Calculated properties

We ran DFT-LDA on Pd5Al2 [P-1] and found that its DOS within ~0.4 eV of E_F is 0.403 states/eV per atom.
We ran GGA-PBEsol on half-Heusler SnIrMn and found that its DOS within ~0.4 eV of E_F is 0.861 states/eV per atom, its spin polarisation in the vicinity of the Fermi level is -31.95 %, its shear modulus (VRH average) is 30.32 GPa, its aggregate Young's modulus Y (VRH) is 84.64 GPa, its elastic stiffness c11 is 177.5 GPa and its elastic stiffness c12 is 114.2 GPa.
We ran r²SCAN on neutral oxygen at an interstitial site (O_i) in Al4NiCo3 [P4/mmm] (cell size N_atoms = 32) and found that its DOS within ~0.4 eV of E_F is 0.360 states/eV per atom, its spin polarisation in the vicinity of the Fermi level is 12.81 %, its net μ_spin per cell is 4.026 Bohr magnetons and its largest single-site spin moment (m_max) is 0.720 Bohr magnetons.
We ran MS-B86bl on TaSi3C4 [Amm2] and found that its DOS within ~0.4 eV of E_F is 0.259 states/eV per atom.
When bismuth at the zirconium position (BiZr) (site 1 of 2) in SnZr4S8 [R-3m] (1/8 substitution) is calculated with SG4, the DOS within ~0.4 eV of E_F is 0.373 states/eV per atom.
When silver at the rhodium position (AgRh) in ZnRhHfSc [F-43m] (1/8 substitution) is calculated with r²SCAN, the DOS within ~0.4 eV of E_F is 0.627 states/eV per atom.
We ran optB86b-vdW on Ta2ZrGe6 [C222] and found that its DOS within ~0.4 eV of E_F is 0.285 states/eV per atom.
When Mn2LaBaS5 [P4/mmm] is calculated with r²SCAN (remark: not the ground state), the DOS within ~0.4 eV of E_F is 0.153 states/eV per atom, the spin polarisation in the vicinity of the Fermi level is 97.60 % and the largest single-site spin moment (m_max) is 4.073 Bohr magnetons.
We ran HSE on Ga substituting for Sn in Sc6PtSn2 [P31m] (1 in 12) and found that its DOS within ~0.4 eV of E_F is 0.779 states/eV per atom.
We ran HISS on MoLuRa2O6 [I4/mmm] (remark: doubtful: the run may have ended in a false, metastable or unconverged electronic or spin state) and found that its DOS within ~0.4 eV of E_F is 0.228 states/eV per atom.
We ran HSE12s on a neutral Ca-on-Ba antisite in Ba4Sr4Ca5 [P-1] (26-atom cell) and found that its DOS within ~0.4 eV of E_F is 1.177 states/eV per atom.
We ran GGA-PBEsol on Sn3Ge4 [Cm] and found that its DOS within ~0.4 eV of E_F is 0.112 states/eV per atom.
We ran MS-B86bl on a neutral Sn vacancy (next to 3 Si and 1 Sn) in Sn3GeSi12 [Cm] (32-atom cell) and found that its DOS within ~0.4 eV of E_F is 0.131 states/eV per atom.
We ran r²SCAN on neutral cobalt on the boron site (CoB) in NiCo8B2Si4 [I-42m] (cell size N_atoms = 30) and found that its DOS within ~0.4 eV of E_F is 0.477 states/eV per atom, its spin polarisation in the vicinity of the Fermi level is -34.23 %, its net μ_spin per cell is 17.41 Bohr magnetons and its largest single-site spin moment (m_max) is 1.901 Bohr magnetons.
We ran HSE on a neutral rhodium vacancy (VRh) (13-fold site) in Rh3Sc2Y [P4/mmm] (cell size N_atoms = 24) and found that its DOS within ~0.4 eV of E_F is 0.367 states/eV per atom.
We ran SG4 on In4AgAu15 [P4/mmm] and found that its DOS within ~0.4 eV of E_F is 0.325 states/eV per atom.
We ran GGA-PBEsol on W2Nb2TaSi10 [Fmmm] and found that its DOS within ~0.4 eV of E_F is 0.240 states/eV per atom.
We ran BEEF-vdW on AlTa2 [I4_1/amd] (remark: doubtful: the average over energy may be far from the value at the Fermi level itself, and can even change the other way) and found that its DOS within ~0.4 eV of E_F is 0.519 states/eV per atom.
When Ag2Au9Mn [P4/mmm] is calculated with vdW-DF-C09 (remark: not the ground state), the DOS within ~0.4 eV of E_F is 0.353 states/eV per atom, the spin polarisation in the vicinity of the Fermi level is -21.98 % and the largest single-site spin moment (m_max) is 4.187 Bohr magnetons.
When a neutral gold vacancy (VAu) in SnAu2Sb2 [R-3m] (cell size N_atoms = 35) is calculated with r²SCAN, the DOS within ~0.4 eV of E_F is 0.455 states/eV per atom.
We ran HSE on cobalt at the zinc position (CoZn) (site 2 of 3) in SnIn3Zn4Ba2 [C222] (1/12 substitution) and found that its DOS within ~0.4 eV of E_F is 0.379 states/eV per atom, its spin polarisation in the vicinity of the Fermi level is 0.44 % and its largest single-site spin moment (m_max) is 2.067 Bohr magnetons.
We ran HSE on Al6CuTa [P4/mmm] and found that its DOS within ~0.4 eV of E_F is 0.425 states/eV per atom.
When gold at the iron position (AuFe) in CsCl-type FeSi (1/16 substitution) is calculated with GGA-PBEsol, the DOS within ~0.4 eV of E_F is 0.665 states/eV per atom, the spin polarisation in the vicinity of the Fermi level is 16.11 %, the net μ_spin per cell is 2.211 Bohr magnetons and the largest single-site spin moment (m_max) is 0.331 Bohr magnetons.
We ran HSEsol on ZrFe2Al [Immm] (remark: doubtful: the cells may be in different spin or electronic states, so their differences needn't come from the stated change) and found that its DOS within ~0.4 eV of E_F is 0.449 states/eV per atom, its spin polarisation in the vicinity of the Fermi level is -51.93 % and its largest single-site spin moment (m_max) is 3.176 Bohr magnetons.